DFT results

At the HSE06 (on a learned potential's structures, which DFT didn't relax again where its forces were small, with any size correction from that potential's own relaxations, and in HSE06's lattice) level, NaBaScWO6 (F-43m) (ion: Cu, by: interstitial, directions: 1) shows an E_m (Cu_i, lowest-barrier path, HSE06) of 2.44 eV.
According to DFT-r2SCAN, CsPt8Si8 (I41/a) has a volume of 19.1 Å3/atom.
According to DFT-PBEsol, the ZnSc11N12 (203) surface (Cmmm) has a surface energy γ of 1.26 J m⁻².
At the DFT-r2SCAN level, the ZrAgH (103) surface (P4/nmm) shows a work function φ of 3.90 eV.